When the surface reaction CH3CH2OH* → CH2CH2OH* + H* on the (111) face of iridium at an initial methylcyclopentadienyl (MeCp) coverage of 1.9 nm⁻² (lateral cell area: 1.61 nm²) is calculated with r2SCAN+rVV10//rev-vdW-DF2 (remark: the same calculation in rev-vdW-DF2 missed its lab check on clean surfaces' barriers; any barrier to entering the layer is left out), the energy of the transition state relative to the gas-phase reactant is -0.05 eV.
We ran optB88-vdW//rev-vdW-DF2 on the reaction Al(Me-amd)(C2H5)2* → Al(Me-amd)(C2H5)* + C2H5* on Al-terminated NiAl(100) (Me-amd: N,N'-dimethylacetamidinate) (remark: the same calculation in rev-vdW-DF2 missed its lab check) and found that its energy of the transition state relative to the gas-phase reactant is -2.78 eV.